Computed values

TaW2Al5 (P4/mmm, No. 123); HSE06; energy of formation -0.07 eV per atom
CeCoNiAs2 (P4/nmm, No. 129); SevenNet-0 (machine-learned potential); volume 16.4 Å³ per atom
Mn4GaZn (Cmmm, No. 65); SevenNet-l3i5 (machine-learned potential); lowest optical phonon at the zone centre (negative if imaginary) 68.24 cm⁻¹
MnFe2Pt2Co5 (P4/mmm, No. 123); PBEsol; volume 11.7 Å³ per atom
Mo2Co5Ni (Amm2, No. 38); HSE06 (remark: doubtful: it includes the strain energy of another functional's geometry); energy of formation 0.28 eV per atom
V4Mo3Ir (P4/mmm, No. 123); SevenNet-0 (machine-learned potential); lowest optical phonon at the zone centre (negative if imaginary) 54.31 cm⁻¹
HfTiZr2O2 (P1, No. 1); r2SCAN; volume 14.9 Å³ per atom
Nb5Ru (P4/mmm, No. 123), biaxially strained by +2% in the (001) plane; HSE06; density of states within about 0.2 eV of the Fermi level 0.624 states/eV per atom
Pb2SeS3 (Pmc21, No. 26); LAK (remark: doubtful: it includes the strain energy of another functional's geometry); energy of formation -0.46 eV per atom
La4GeAsTe2 (P2/m, No. 10); PBEsol; elastic Debye temperature 245.2 K
AgCu3Se2 (C2/m); N12; calculated band gap 0.00 eV
Ti5Pd2NiSi8 (Pm, No. 6); r2SCAN; density of states within about 0.4 eV of the Fermi level 0.420 states/eV per atom
Mn3FePd2Ni6 (Pmm2); r2SCAN; net moment 1.60 μB per atom
Pb5S6 (C2/m, No. 12); mTASK; density of states within about 0.4 eV of the Fermi level 0.412 states/eV per atom
TaRh3 (I4/mmm, No. 139); r2SCAN; bulk modulus 282 GPa
Sr2LuFeO6 (Fm-3m); r2SCAN; shear modulus (Hill average) 84.28 GPa; Young's modulus (Hill average) 215.3 GPa; elastic constant C11 310.6 GPa; elastic constant C12 86.34 GPa; elastic constant C44 69.52 GPa; largest spin moment on one atom 2.567 μB
Mo2Ir3Co3 (P-6m2, No. 187); MS2 (remark: doubtful: it includes the strain energy of another functional's geometry); energy of formation -0.21 eV per atom
Sn6GeSi5 (P3m1, No. 156); PET-OMat-S (machine-learned potential); volume 28.2 Å³ per atom
Cs3RbS2 (P-4m2, No. 115); HSE06; lattice constant a 5.713 Å; lattice constant c 8.079 Å; density 3.452 g/cm³; mean distance to the nearest neighbour 3.490 Å
InGa2Al3As6 (P3m1), +0.8% uniaxial strain along [11-20]; PBEsol; mean electron mass 0.08 electron masses
MgBeCd2Te4 (P3m1, No. 156), at the lattice parameters of MgBeZn2Te4; HLE17; mean electron mass 0.21 electron masses
La2TbAg (I4/mmm, No. 139); MACE-MPA-0 (machine-learned potential); volume 30.8 Å³ per atom
Fr2NiH4 (I4/mmm, No. 139), at p = 3 GPa; PBEsol; calculated band gap 0.98 eV
Fe5In (P4/mmm, No. 123); PBEsol+DMFT; largest lasting moment of a d shell in the paramagnet 1.955 μB; largest instantaneous moment of a d shell 2.418 μB